Computed values

We ran ωB97M-V//ωB97X-D3(BJ) on the gas-phase dissociation SnMeCl⁻ → SnCl⁻ + CH3 (remark: not checked against measurements) and found that its 0 K dissociation energy is 2.24 eV. We ran DD-r2SCAN on a substitutional chlorine impurity at the carbon site (Cl_C) in zinc-blende SiC (energetically preferred configuration in each charge state) (remark: not checked against measurements) and found that its relaxation volume (charge state +2, electron reservoir at the VBM) is 10.6 Å³, its charge-state +2 relaxation volume, Fermi level pinned to the conduction band edge is 10.0 Å³, its slope of defect formation energy vs. (001) biaxial tensile strain, charge state +2, Fermi level at VBM is -209 meV/% and its strain coefficient of the formation energy for uniaxial stress along [110], tension positive, charge state q = +2, E_F = VBM is -111 meV/%. When the gas-phase dissociative ionization e⁻ + SnH3(iPr) → SnH3 + iPr⁺ + 2 e⁻ is calculated with B2GP-PLYP-D3(BJ)//ωB97X-D3(BJ) (remark: not checked against measurements), the minimum energy thermochemically required for the reaction at 0 K is 9.92 eV. We ran PBEsol ΔSCF on r2SCAN+rVV10 geometries on a C atom (bonded to 3 H and N; one of 6 alike) of intact adsorbed Al(NMe2)3 on amorphous SiO2 bearing 4.1 OH groups per square nanometer (coverage = 0.69/nm2) (remark: not checked against measurements; one small patch, and a learned potential made the glass; the surface is metastable, as it has a lower form; at best metastable, as a reacted form is lower) and found that its shift in carbon 1s binding energy from that of C bonded to 3 H and N in vapor-phase tris(dimethylamino)aluminum (TDMAA) is -0.12 eV. When C2H6 adsorbed on Si-terminated ZrSi2(021) (axes c < a < b) is calculated with detailed balance with unit sticking on r2SCAN+rVV10//rev-vdW-DF2 (remark: the same calculation in rev-vdW-DF2 missed its lab check on binding energies), the log10 of the thermal desorption rate constant k_des in s⁻¹ at 200 °C is 11.9, the log10 of the thermal desorption rate constant k_des in s⁻¹ at 300 °C is 12.1 and the log10 of the thermal desorption rate constant k_des in s⁻¹ at 400 °C is 12.2. We ran PBEsol on the Σ9 (221)[1-10] symmetric tilt grain boundary in CsCl-type NiAl doped with interstitial hydrogen (boundary loaded with 1.35 solute atoms per nm²) (remark: not checked against measurements; a lower structure may exist) and found that its lowest segregation energy relative to the same kind of site in bulk NiAl (negative if bound) is -0.53 eV. We ran optB86b-vdW on a 4-layer stack of InSe in AbbA BccB CaaC BccB stacking (site letters run upward through the stack, cations lowercase and anions uppercase) (remark: not checked against measurements) and found that its valence band edge referenced to the upper vacuum level is -5.601 eV and its E_C − E_vac,top is -4.936 eV. When the reaction B-C + H2 → B-H + H-C of one molecule with one B-C bond in amorphous SiBCN with 8% H (modelled as Si28B24N54C8H10) (at one 1.61 Å bond picked as typical, with the attacked B bonded to 2 N and 1 C, and the leaving C to 1 B and 3 Si at angles of 102°, 110° and 132° to the bond, at the transition state) is calculated with r2SCAN+rVV10 (remark: the glass is a bond-switching model; other bonds change too), the net charge on the attacked B by Bader partitioning is 2.15 e, the net atomic charge of the leaving C from Bader analysis is -2.44 e, the q_Bader(attacking H of the molecule) is -0.32 e and the AIM charge on the hydrogen atom being transferred is 0.04 e. When t-HfO2:Y (P42/nmc) with 6.25% Y on the cation sublattice and 1.56% charge-compensating V_O on the O sublattice (+2% biaxial strain relative to the polar phase's (111) plane, lowest-energy orientation for this phase, one Hf30Y2O63 SQS cell) is calculated with r2SCAN+rVV10 (remark: not checked against measurements; the tetragonal cell is distorted, and is tetragonal only on average), the pseudocubic lattice parameter, shortest axis is 5.092 Å, the intermediate pseudocubic lattice constant is 5.105 Å and the longest edge of the pseudocubic cell is 5.204 Å. When the reaction Hf(NO3)4 → HfN4O12* (scission of its N-O bond) on clean Mo(110) (1.12 nm² surface unit cell, gas-phase pressure of 10 Pa) is calculated with transition-state theory on rev-vdW-DF2//r2SCAN+rVV10 (remark: this method missed its lab check on sticking probabilities; a lower, reacted state exists; an upper limit; no saddle was found; other bonds change too), the log10 of the net rate per site in s⁻¹ at 150 °C, ignoring competing reactions is 4.1, the log10 of the net rate per site in s⁻¹ at 250 °C, ignoring competing reactions is 4.0, the log10 of the net rate per site in s⁻¹ at 350 °C, ignoring competing reactions is 4.0 and the log10 of the net rate per site in s⁻¹ at 450 °C, ignoring competing reactions is 4.0. We ran harmonic transition-state theory on optB88-vdW//rev-vdW-DF2 on conversion of the ring species cyclo[C(CH2CH3)CH2CH2CH2CHCH]* to cyclo[C(CH2CH3)CH2CH2CHCHCH]* with release of H* onto Ru(10-15) (remark: the same calculation in rev-vdW-DF2 missed its lab check on barriers) and found that its log10 of the forward rate coefficient in s⁻¹ at 200 °C is 10.1, its log10 of the forward rate coefficient in s⁻¹ at 300 °C is 10.8, its log10 of the forward rate coefficient in s⁻¹ at 400 °C is 11.2 and its log10 of the site-normalized backward rate constant in s⁻¹ at unit coverages, 300 °C is 6.4. We ran CCSD(T) with measured sublimation enthalpies and rev-vdW-DF2's formation energy of the solid on the reaction 3 MoI4(g) + 7 SiHCl3(g) + H2(g) → Mo3Si(s) + 6 SiCl2I2(g) + 9 HCl(g) and found that its enthalpy change of the reaction at 298 K is -1.31 eV. We ran CCSD(T)//ωB97X-D3(BJ) on the I-loss channel forming BeI⁻ in DEA to gaseous BeI2 (remark: not checked against measurements) and found that its minimum energy thermochemically required for the reaction at 0 K is 2.50 eV. When a coherent rutile TiO2/SnO2 multilayer with periodic (110) stacking (1/3 cation-layer stacking, stress-free, Pm symmetry) is calculated with PBEsol (remark: not checked against measurements), the wavenumber of the lowest-lying optic mode at the Brillouin-zone centre (48-atom cell, no LO–TO splitting) is 54 1/cm and the maximum zone-center optical frequency ω_max for the 48-atom cell excluding LO-TO splitting is 775 1/cm. We ran harmonic transition-state theory on RPBE//rev-vdW-DF2 on NCCN* → 2 CN* on Rh(211) and found that its log10 of the forward rate coefficient in s⁻¹ at 200 °C is 9.2, its log10 of the forward rate coefficient in s⁻¹ at 300 °C is 9.8, its log10 of the forward rate coefficient in s⁻¹ at 400 °C is 10.3 and its log10 of the site-normalized backward rate constant in s⁻¹ at unit coverages, 300 °C is -5.7. When single In atom on suspended monolayer h-BN with a six-atom nanopore (one ring missing), 6 rim atoms each saturated by one H is calculated with rev-vdW-DF2 on r2SCAN+rVV10 geometries (remark: the same calculation in r2SCAN+rVV10 missed its lab check), the binding energy at the global-minimum site with respect to the free atom, positive if bound is 0.50 eV, the energy at the penetration transition state, referenced to the free atom is 0.92 eV, the energy at the most stable site relative to an adatom on the pristine sheet is -0.21 eV and the transition-state energy of through-layer migration, adatom on the pristine layer as reference is 1.21 eV.